When a (010)-oriented monoclinic Ca5S4Se surface (C2/m, no. 12) (8.0 Å thick) is calculated with PBEsol, the calculated direct gap E_g,dir is 2.200 eV.
We ran r2SCAN on a (100)-oriented orthorhombic TlIn4I5 surface (Immm, no. 71) (7.2 Å thick) and found that its calculated direct gap E_g,dir is 1.384 eV.
When a (100)-oriented monoclinic CsRbSb2S4 surface (C2, no. 5) (19.7 Å thick) is calculated with optPBE-vdW, the calculated direct gap E_g,dir is 1.785 eV.
We ran HSE06 on a (11-20)-oriented hexagonal SrAuAs surface (P-6m2, no. 187) (4.4 Å thick) and found that its calculated direct gap E_g,dir is 0.579 eV.
When tetragonal PtSe (P42/m, no. 84) is calculated with GW (G0W0@r²SCAN), the calculated direct gap E_g,dir is 0.779 eV.
When a (110)-oriented orthorhombic Y2ScInN4 surface (Pmm2, no. 25) (8.4 Å thick) is calculated with HSEsol, the calculated direct gap E_g,dir is 1.030 eV.
When a (11-20)-oriented trigonal GaAlPAs surface (P3m1, no. 156) (3.9 Å thick) is calculated with evGW0@r²SCAN, the calculated direct gap E_g,dir is 3.930 eV.
When the (001) surface of Rb4KF5 (I4/m) (11.1 Å film) is calculated with HSE06, the calculated direct gap E_g,dir is 6.654 eV.
We ran HSE06 on a (11-20)-oriented rhombohedral zinc selenide surface (R3m, no. 160) (6.0 Å thick) and found that its calculated direct gap E_g,dir is 3.106 eV. Measurements on bulk ZnSe (F-43m) find a band gap of 2.8 eV (bulk).
We ran HSE12+SOC on trigonal CsPdO6I (P312, no. 149) and found that its calculated direct gap E_g,dir is 3.848 eV.
When a (010)-oriented monoclinic Cu2HgSiS3Se surface (Cm, no. 8) (15.5 Å thick) is calculated with HSE12s+SOC, the calculated direct gap E_g,dir is 1.985 eV.
When rhombohedral AuCuF6 (R-3, no. 148) is calculated with HSE06 (remark: doubtful), the calculated direct gap E_g,dir is 0.792 eV.
When the (010) surface of Cs2SrZn2Se4 (C2/m) (8.5 Å film) is calculated with WC, the calculated direct gap E_g,dir is 1.612 eV.
When CaAl2O4 (P21/m) is calculated with HSEsol, the calculated direct gap E_g,dir is 6.771 eV.
When a (010)-oriented monoclinic In2GaAlS6 surface (C2/c, no. 15) (7.8 Å thick) is calculated with HSE06, the calculated direct gap E_g,dir is 1.972 eV.
We ran HSE06+D3 on HfSeH2 (R-3m) and found that its calculated direct gap E_g,dir is 1.554 eV and its direction-averaged hole mass m_h (harmonic mean) is 0.533 mₑ.
When monoclinic Mo2S2SeTe (C2/m, no. 12) is calculated with HSE06+D3, the calculated direct gap E_g,dir is 1.781 eV.
We ran mBEEF on Ir2S3 (Pbcn) and found that its calculated direct gap E_g,dir is 1.081 eV.
We ran HSEsol on celestine (strontium sulfate) and found that its calculated direct gap E_g,dir is 7.949 eV.
We ran HSE06 on a (010)-oriented monoclinic CsSnF2Br surface (Cm, no. 8) (3.6 Å thick) and found that its calculated direct gap E_g,dir is 3.961 eV.
We ran HSE06 on the (110) surface of PbPo (Fm-3m) (9.3 Å film) and found that its calculated direct gap E_g,dir is 1.115 eV.
When a (100)-oriented monoclinic Pb4STe3 surface (C2/m, no. 12) (21.8 Å thick) is calculated with LDA, the calculated direct gap E_g,dir is 0.653 eV.
When a (110)-oriented tetragonal K5AuI4 surface (I4/mmm, no. 139) (13.9 Å thick) is calculated with HSEsol, the calculated direct gap E_g,dir is 3.731 eV.
We ran HLE17 on a sheet of HfSn2S2Se4 (C2/m) (2 layers) and found that its calculated direct gap E_g,dir is 1.041 eV.
We ran vdW-DF3-opt1 on a (11-20)-oriented rhombohedral InGa4PAs4 surface (R3m, no. 160) (8.1 Å thick) and found that its calculated direct gap E_g,dir is 1.129 eV.
We ran HSE06 on a (100)-oriented monoclinic Cs3Rb2I5 surface (C2/m, no. 12) (7.6 Å thick) and found that its calculated direct gap E_g,dir is 3.576 eV.
When a (010)-oriented monoclinic Na2Cu2ZrS4 surface (C2/m, no. 12) (7.4 Å thick) is calculated with PBEsol, the calculated direct gap E_g,dir is 1.212 eV.
We ran HISS on a (010)-oriented monoclinic GaAlPSb surface (Cm, no. 8) (4.1 Å thick) and found that its calculated direct gap E_g,dir is 2.499 eV.
We ran HSEsol on a (010)-oriented orthorhombic CsK2CdF5 surface (Immm, no. 71) (9.6 Å thick) and found that its calculated direct gap E_g,dir is 5.170 eV.
We ran r2SCAN on a (010)-oriented monoclinic In3Ga2P2As3 surface (Cm, no. 8) (6.2 Å thick) and found that its calculated direct gap E_g,dir is 1.008 eV.
We ran HSE06 on a (100)-oriented tetragonal CsNaPo surface (P4/nmm, no. 129) (5.4 Å thick) and found that its calculated direct gap E_g,dir is 2.031 eV.
We ran HISS on a (010)-oriented monoclinic PbSnS2 surface (C2/m, no. 12) (6.2 Å thick) and found that its calculated direct gap E_g,dir is 1.027 eV.